Relaxed structures from a DFT study of S on Zn's site at the S core of the 30° Shockley partial in ZnS (F-43m)

They can include metastable forms and reference structures, such as a clean host or a free molecule. Learned potentials proposed many of the starting structures, and made any amorphous part.

The defect in the dipole's cell (S289Zn287, charge +2), relaxed in r2SCAN:
576
Lattice="20.4859 -18.6917 0.9476 19.2474 18.6917 -1.1336 0 0 15.2456" pbc="T T T"
Zn 12.668 9.69 -0.483
Zn 25.892 9.758 -0.515
S 12.694 12.045 -0.472
S 25.893 12.075 -0.465
S 21.541 5.832 -0.372
Zn 17.083 6.571 -0.384
Zn 23.722 6.635 -0.425
S 17.093 8.912 -0.412
S 23.705 8.956 -0.438
Zn 19.292 9.701 -0.398
S 19.314 12.037 -0.375
Zn 14.914 12.799 -0.395
Zn 21.513 12.836 -0.397
Zn 21.605 3.51 -0.29
S 21.557 15.169 -0.329
Zn 17.185 15.931 -0.3
S 24.028 -0.4 -0.082
Zn 19.699 0.393 -0.076
Zn 26.157 0.444 -0.111
S 17.553 -0.433 -0.034
S 22.015 -3.505 0.094
Zn 17.626 -2.764 0.128
Zn 24.209 -2.738 0.109
S 13.545 0.107 0.074
S 15.481 -3.658 0.248
S 28.753 -3.433 0.211
Zn 15.491 -5.972 0.296
Zn 28.738 -5.816 0.292
S 13.282 -6.7 0.415
S 11.072 -9.724 0.492
Zn 30.996 -2.774 0.536
Zn 8.846 -5.859 0.588
S 35.449 -3.547 0.626
S 8.844 -3.537 0.69
Zn 11.042 -2.795 0.659
Zn 4.506 -2.712 0.759
S 31.185 -0.398 0.812
S 37.784 -0.419 0.757
Zn 35.614 0.376 0.806
S 4.602 -0.376 0.855
Zn 2.424 0.409 0.91
Zn 8.898 0.395 0.965
S 35.747 2.705 0.991
S 9.252 2.704 1.131
Zn 4.813 3.531 1.067
Zn 31.467 3.593 1.119
S 31.441 5.888 1.194
Zn 7.104 6.621 1.202
Zn 29.258 0.626 1.316
S 29.25 2.872 1.349
Zn 11.535 3.382 1.251
S 11.534 5.765 1.355
Zn 13.746 6.54 1.444
Zn 27.009 6.675 1.361
S 13.768 8.897 1.428
S 26.997 8.98 1.38
Zn 24.789 12.844 1.449
S 16.069 2.666 1.53
S 18.218 5.803 1.527
S 24.84 5.855 1.478
Zn 20.411 6.594 1.531
S 20.399 8.925 1.507
Zn 15.976 9.675 1.489
Zn 22.59 9.722 1.473
S 16.007 12.02 1.511
S 22.598 12.05 1.504
Zn 18.214 12.808 1.533
S 10.97 -0.548 1.563
S 22.727 2.716 1.625
Zn 18.264 3.472 1.597
Zn 24.879 3.542 1.552
S 18.264 15.147 1.601
Zn 20.47 15.955 1.585
S 27.323 -0.379 1.825
Zn 16.472 0.396 1.834
Zn 22.927 0.398 1.818
S 14.381 -0.672 1.926
S 20.769 -0.408 1.851
S 23.08 -15.949 2.02
S 18.724 -3.533 2.044
S 25.36 -3.482 2.034
Zn 20.906 -2.74 2
Zn 18.708 -15.186 2.062
S 18.763 -12.855 2.14
S 25.368 -12.823 2.093
Zn 20.968 -12.061 2.098
S 20.987 -9.724 2.129
Zn 23.192 -8.944 2.115
S 23.188 -6.6 2.092
Zn 18.771 -5.865 2.119
Zn 25.392 -5.836 2.116
Zn 27.569 -2.745 2.08
Zn 14.41 -12.068 2.231
S 27.617 -9.718 2.165
Zn 16.6 -8.998 2.201
S 16.588 -6.677 2.213
S 29.849 -6.595 2.214
Zn 14.366 -3.012 2.162
S 14.394 -9.758 2.285
Zn 29.831 -8.961 2.252
Zn 12.17 -6.037 2.348
Zn 9.955 -8.975 2.414
Zn 32.077 -5.879 2.377
S 12.199 -3.737 2.403
S 32.117 -3.518 2.445
S 9.941 -6.664 2.474
Zn 34.359 -2.775 2.535
Zn 7.74 -2.739 2.599
S 5.554 -3.523 2.661
S 34.492 -0.427 2.703
Zn 32.362 0.424 2.741
Zn 38.881 0.384 2.675
S 1.326 -0.398 2.812
S 7.714 -0.409 2.778
Zn 5.587 0.445 2.809
Zn 34.698 3.511 2.909
S 32.481 2.733 3.01
S 5.901 2.759 2.983
Zn 8.156 3.489 3.034
S 8.202 5.831 3.116
Zn 30.342 6.661 3.117
Zn 10.432 6.564 3.237
S 10.447 8.927 3.219
S 12.747 2.611 3.263
Zn 28.113 3.635 3.268
S 28.133 5.922 3.256
Zn 12.664 9.679 3.325
Zn 25.888 9.746 3.297
S 12.692 12.035 3.338
S 25.885 12.063 3.342
Zn 14.95 3.439 3.425
S 14.888 5.777 3.368
S 21.538 5.826 3.439
Zn 17.09 6.567 3.425
Zn 23.719 6.629 3.387
S 17.088 8.906 3.399
S 23.702 8.949 3.374
Zn 19.288 9.696 3.413
S 19.307 12.032 3.437
Zn 14.911 12.794 3.416
Zn 21.504 12.83 3.417
S 19.42 2.705 3.522
S 26 2.748 3.464
Zn 21.599 3.503 3.517
S 21.541 15.163 3.485
Zn 17.183 15.929 3.515
S 10.971 -0.644 3.677
S 24.034 -0.4 3.743
Zn 13.109 0.367 3.72
Zn 19.65 0.389 3.735
Zn 26.162 0.445 3.708
S 17.485 -0.426 3.777
Zn 21.986 -15.168 3.928
S 22.02 -3.506 3.92
Zn 17.625 -2.755 3.945
Zn 24.213 -2.738 3.926
S 19.778 -15.973 3.963
S 22.058 -12.833 4
Zn 24.267 -12.049 3.998
S 24.299 -9.705 4.023
Zn 19.888 -8.958 4.042
S 19.874 -6.623 4.03
S 26.524 -6.58 4.031
Zn 22.071 -5.845 3.997
S 28.753 -3.432 4.022
S 15.477 -12.86 4.131
Zn 17.684 -12.078 4.059
S 17.691 -9.751 4.107
Zn 26.51 -8.937 4.06
Zn 15.478 -5.925 4.127
Zn 28.736 -5.815 4.101
S 15.465 -3.599 4.093
Zn 13.295 -9.014 4.214
S 11.075 -9.725 4.307
S 13.288 -6.705 4.258
Zn 11.05 -2.957 4.266
Zn 30.996 -2.774 4.348
Zn 8.838 -5.883 4.395
S 35.447 -3.551 4.439
S 8.831 -3.561 4.47
Zn 4.487 -2.719 4.581
S 31.187 -0.398 4.625
S 37.784 -0.421 4.578
Zn 8.908 0.376 4.627
Zn 35.614 0.375 4.622
S 4.546 -0.385 4.703
Zn 2.383 0.413 4.744
S 35.746 2.704 4.806
S 9.312 2.663 4.927
Zn 4.799 3.537 4.887
Zn 31.469 3.599 4.933
S 31.443 5.895 5.01
Zn 7.095 6.625 5.009
Zn 29.262 0.631 5.132
Zn 11.581 3.374 5.143
S 11.55 5.744 5.149
S 29.252 2.876 5.163
Zn 27.012 6.683 5.173
S 13.769 8.895 5.238
S 27.007 8.99 5.192
S 18.227 5.813 5.34
S 24.842 5.857 5.29
Zn 13.757 6.543 5.262
Zn 20.42 6.602 5.342
S 20.404 8.932 5.318
Zn 15.978 9.676 5.302
Zn 22.596 9.729 5.285
S 16.007 12.021 5.323
S 22.606 12.056 5.314
Zn 18.215 12.808 5.347
Zn 24.799 12.856 5.259
S 16.104 2.695 5.371
S 22.722 2.717 5.436
Zn 18.298 3.484 5.418
Zn 24.876 3.543 5.364
S 18.266 15.147 5.416
Zn 20.473 15.952 5.406
S 14.173 -0.442 5.634
S 27.329 -0.376 5.64
Zn 16.34 0.383 5.637
Zn 22.902 0.398 5.629
S 20.738 -0.405 5.659
S 23.068 -15.947 5.832
S 25.363 -3.481 5.849
Zn 20.894 -2.735 5.816
Zn 18.707 -15.187 5.878
S 25.36 -12.818 5.905
Zn 20.968 -12.061 5.914
S 20.99 -9.725 5.944
Zn 23.193 -8.944 5.929
S 23.192 -6.601 5.907
Zn 18.765 -5.851 5.937
Zn 25.394 -5.834 5.928
S 18.709 -3.518 5.868
Zn 14.293 -2.77 5.936
Zn 27.571 -2.742 5.892
S 18.765 -12.857 5.957
S 27.614 -9.715 5.97
Zn 16.595 -8.97 6.021
S 16.577 -6.645 6.038
S 29.848 -6.594 6.02
Zn 14.411 -12.057 6.052
S 14.395 -9.744 6.119
Zn 29.828 -8.958 6.051
Zn 9.964 -8.95 6.224
Zn 12.166 -5.909 6.153
Zn 32.078 -5.88 6.186
S 12.145 -3.597 6.167
S 9.955 -6.637 6.282
S 32.118 -3.519 6.255
Zn 34.36 -2.775 6.347
Zn 7.778 -2.715 6.405
S 5.581 -3.512 6.462
S 7.831 -0.39 6.52
S 34.492 -0.428 6.517
Zn 38.882 0.382 6.499
Zn 5.68 0.42 6.586
Zn 32.363 0.427 6.554
S 1.326 -0.401 6.653
Zn 34.699 3.517 6.724
S 32.483 2.737 6.822
S 5.919 2.751 6.775
Zn 8.168 3.477 6.821
S 8.207 5.83 6.906
Zn 30.345 6.68 6.929
Zn 10.428 6.584 7.02
S 10.448 8.942 7.015
S 12.755 2.683 7.11
Zn 28.113 3.644 7.08
S 28.136 5.932 7.068
Zn 12.667 9.685 7.135
Zn 25.894 9.759 7.107
S 12.694 12.039 7.148
Zn 14.953 3.477 7.247
S 14.901 5.81 7.187
Zn 17.106 6.583 7.24
Zn 23.723 6.635 7.199
S 17.097 8.92 7.212
S 23.708 8.956 7.184
Zn 19.299 9.707 7.225
S 19.319 12.042 7.249
S 25.896 12.075 7.151
Zn 14.914 12.797 7.229
Zn 21.519 12.84 7.229
S 19.424 2.709 7.344
S 26 2.752 7.275
Zn 21.603 3.505 7.334
S 21.542 5.83 7.251
S 21.57 15.172 7.297
Zn 17.187 15.929 7.33
S 24.027 -0.399 7.548
Zn 13.015 0.377 7.513
Zn 19.597 0.386 7.537
Zn 26.156 0.448 7.516
S 10.964 -0.533 7.569
S 17.416 -0.402 7.574
Zn 21.986 -15.17 7.746
S 22.017 -3.505 7.73
Zn 24.21 -2.736 7.738
S 19.78 -15.976 7.776
S 22.06 -12.835 7.814
Zn 24.267 -12.047 7.814
S 24.303 -9.705 7.835
S 19.875 -6.62 7.84
S 26.527 -6.578 7.841
Zn 22.072 -5.844 7.809
S 28.755 -3.429 7.832
Zn 17.571 -2.73 7.752
S 15.479 -12.853 7.947
Zn 17.686 -12.07 7.872
S 17.692 -9.742 7.917
Zn 19.891 -8.955 7.855
Zn 26.511 -8.934 7.868
Zn 15.446 -5.84 7.925
Zn 28.738 -5.811 7.908
S 15.385 -3.507 7.867
Zn 13.285 -8.948 8.025
S 11.077 -9.703 8.12
S 13.259 -6.629 8.07
Zn 11.022 -2.731 8.08
Zn 8.848 -5.853 8.201
Zn 30.997 -2.771 8.157
S 8.845 -3.541 8.279
S 35.45 -3.548 8.251
Zn 4.524 -2.711 8.388
S 31.184 -0.395 8.434
S 37.785 -0.421 8.398
Zn 9.08 0.398 8.432
Zn 35.615 0.375 8.435
S 4.632 -0.376 8.51
Zn 2.45 0.405 8.555
S 35.751 2.704 8.616
S 9.292 2.726 8.738
Zn 4.819 3.527 8.686
Zn 31.469 3.608 8.743
S 31.444 5.905 8.82
Zn 7.101 6.629 8.805
Zn 29.259 0.636 8.939
Zn 11.523 3.488 8.911
S 11.539 5.833 8.946
S 29.252 2.881 8.973
Zn 27.014 6.693 8.985
S 27.01 9 9.004
S 24.845 5.862 9.102
Zn 13.765 6.567 9.081
S 13.777 8.917 9.052
S 20.412 8.939 9.13
Zn 15.987 9.688 9.115
Zn 22.604 9.738 9.096
S 16.016 12.031 9.135
S 22.621 12.067 9.126
Zn 24.816 12.871 9.069
S 16.1 2.716 9.188
Zn 18.299 3.492 9.237
Zn 24.877 3.547 9.176
S 18.231 5.822 9.156
Zn 20.425 6.609 9.155
Zn 18.225 12.815 9.159
S 18.281 15.153 9.227
Zn 20.491 15.957 9.213
S 22.724 2.719 9.25
S 20.727 -0.404 9.448
S 27.328 -0.375 9.447
Zn 22.894 0.397 9.431
S 14.123 -0.392 9.501
Zn 16.303 0.409 9.466
S 23.087 -15.951 9.639
Zn 20.877 -2.735 9.619
Zn 18.712 -15.188 9.691
S 25.37 -12.824 9.712
Zn 20.974 -12.063 9.727
Zn 23.199 -8.945 9.743
S 23.196 -6.602 9.716
Zn 18.755 -5.845 9.738
Zn 25.398 -5.836 9.74
S 18.687 -3.513 9.66
S 25.365 -3.482 9.658
Zn 27.573 -2.742 9.703
S 18.771 -12.859 9.764
S 20.997 -9.727 9.753
S 27.617 -9.711 9.775
Zn 16.589 -8.948 9.819
S 16.559 -6.62 9.819
S 29.849 -6.583 9.828
Zn 14.246 -2.725 9.763
Zn 14.407 -12.032 9.859
S 14.386 -9.715 9.921
Zn 29.828 -8.945 9.852
Zn 9.965 -8.93 10.037
Zn 32.08 -5.875 9.996
Zn 12.141 -5.832 9.978
S 12.089 -3.512 10
S 9.951 -6.616 10.097
S 32.118 -3.514 10.065
Zn 34.36 -2.773 10.158
Zn 7.819 -2.698 10.212
S 5.614 -3.494 10.279
S 7.967 -0.368 10.341
S 34.489 -0.425 10.327
Zn 38.907 0.382 10.306
Zn 5.782 0.417 10.402
Zn 32.359 0.428 10.362
S 1.357 -0.397 10.455
Zn 34.699 3.516 10.529
S 32.483 2.738 10.63
S 5.926 2.754 10.585
Zn 8.153 3.52 10.628
S 8.202 5.866 10.716
Zn 30.345 6.686 10.739
Zn 10.415 6.635 10.829
S 10.445 8.983 10.825
S 12.671 2.797 10.866
Zn 28.114 3.646 10.89
S 28.137 5.935 10.879
Zn 12.671 9.701 10.949
Zn 25.898 9.769 10.919
Zn 12.617 0.516 10.964
S 14.892 5.801 11.004
Zn 23.724 6.64 11.01
S 17.098 8.92 11.024
S 23.712 8.962 10.997
Zn 19.3 9.708 11.036
S 12.697 12.054 10.96
S 25.905 12.087 10.967
Zn 14.918 12.804 11.04
Zn 21.525 12.843 11.038
S 26.002 2.753 11.085
Zn 14.931 3.457 11.061
Zn 21.601 3.507 11.148
S 21.544 5.833 11.064
Zn 17.096 6.581 11.054
S 19.325 12.044 11.06
S 21.582 15.177 11.108
Zn 17.19 15.933 11.136
S 19.422 2.71 11.16
S 24.027 -0.399 11.348
Zn 19.618 0.387 11.337
Zn 26.156 0.448 11.322
S 17.441 -0.412 11.363
S 22.015 -3.505 11.528
Zn 24.208 -2.737 11.543
S 19.792 -15.975 11.586
Zn 22.002 -15.175 11.554
S 22.069 -12.838 11.625
Zn 24.279 -12.054 11.625
S 24.308 -9.71 11.648
S 19.875 -6.622 11.636
Zn 22.071 -5.844 11.614
S 28.755 -3.432 11.645
Zn 17.567 -2.744 11.56
S 15.48 -12.854 11.744
Zn 17.687 -12.072 11.673
S 17.694 -9.745 11.705
Zn 19.892 -8.956 11.658
Zn 26.519 -8.939 11.682
S 26.53 -6.582 11.654
Zn 15.442 -5.852 11.723
Zn 28.741 -5.816 11.724
S 15.374 -3.517 11.669
Zn 13.278 -8.926 11.832
S 11.076 -9.697 11.93
S 13.242 -6.603 11.882
Zn 8.856 -5.831 12.018
Zn 30.997 -2.772 11.969
Zn 11.057 -2.698 11.952
S 8.874 -3.515 12.106
S 35.453 -3.543 12.06
Zn 4.538 -2.706 12.198
S 31.183 -0.396 12.245
S 37.786 -0.418 12.197
Zn 35.616 0.377 12.241
S 11.189 -0.463 12.322
S 4.676 -0.371 12.312
Zn 9.1 0.426 12.27
Zn 2.482 0.403 12.359
S 35.751 2.706 12.423
S 9.256 2.757 12.537
Zn 4.829 3.522 12.501
Zn 31.467 3.6 12.552
S 31.442 5.896 12.626
Zn 7.11 6.628 12.632
Zn 29.256 0.631 12.747
S 11.52 5.885 12.743
S 29.25 2.876 12.782
Zn 11.479 3.539 12.756
Zn 27.013 6.69 12.795
S 27.007 8.997 12.815
S 24.845 5.862 12.913
Zn 13.755 6.572 12.897
S 13.776 8.924 12.862
S 20.409 8.936 12.941
Zn 15.986 9.689 12.926
Zn 22.601 9.737 12.907
S 16.015 12.032 12.945
S 22.618 12.066 12.939
Zn 24.812 12.871 12.882
S 16.08 2.683 13.004
Zn 18.274 3.486 13.048
Zn 24.879 3.547 12.986
S 18.225 5.815 12.966
Zn 20.419 6.605 12.965
Zn 18.223 12.815 12.967
S 18.275 15.153 13.035
Zn 20.483 15.956 13.016
S 22.728 2.719 13.06
Zn 22.91 0.398 13.237
S 20.747 -0.405 13.251
S 27.324 -0.378 13.256
Zn 16.473 0.405 13.304
Zn 20.889 -2.736 13.422
S 23.096 -15.952 13.453
Zn 18.713 -15.187 13.497
S 25.377 -12.828 13.529
Zn 20.973 -12.062 13.533
S 23.192 -6.602 13.525
Zn 18.762 -5.859 13.541
S 18.703 -3.526 13.454
S 25.362 -3.484 13.466
Zn 27.57 -2.745 13.513
S 18.768 -12.856 13.571
S 20.993 -9.726 13.562
S 27.62 -9.711 13.596
Zn 16.597 -8.98 13.615
Zn 23.197 -8.945 13.55
S 16.575 -6.658 13.601
S 29.851 -6.588 13.648
Zn 25.396 -5.838 13.55
Zn 14.288 -2.921 13.649
S 14.414 -0.599 13.607
Zn 14.409 -12.054 13.658
S 14.393 -9.742 13.705
Zn 29.834 -8.954 13.684
Zn 9.964 -8.938 13.85
Zn 32.08 -5.875 13.81
Zn 12.139 -5.85 13.823
S 9.947 -6.623 13.914
S 12.086 -3.528 13.916
S 32.118 -3.514 13.878
Zn 34.36 -2.772 13.968
Zn 7.818 -2.701 14.03
S 5.613 -3.493 14.098
S 34.49 -0.425 14.135
Zn 38.896 0.385 14.107
S 1.344 -0.397 14.241
S 7.978 -0.37 14.203
Zn 5.779 0.411 14.238
Zn 32.359 0.425 14.173
Zn 34.698 3.512 14.339
S 5.923 2.747 14.412
S 32.482 2.734 14.44
Zn 8.156 3.503 14.456
S 8.209 5.849 14.546
Zn 30.341 6.662 14.549
S 12.603 2.774 14.591
Zn 28.113 3.636 14.701
S 28.132 5.923 14.689
Zn 10.437 6.587 14.68
S 10.449 8.95 14.656
Zn 14.798 3.424 14.832
S 14.888 5.789 14.804
S 26 2.748 14.897
S 19.429 2.707 14.964
S 19.788 -15.973 15.396
Zn 21.998 -15.172 15.36
S 22.064 -12.835 15.434
Zn 24.275 -12.051 15.432
S 19.871 -6.623 15.45
Zn 22.068 -5.845 15.425
Zn 17.685 -12.076 15.484
S 17.689 -9.749 15.522
S 24.304 -9.707 15.459
Zn 19.888 -8.959 15.469
Zn 26.515 -8.939 15.497
S 26.526 -6.582 15.467
S 15.477 -12.858 15.554
Zn 13.289 -9.01 15.627
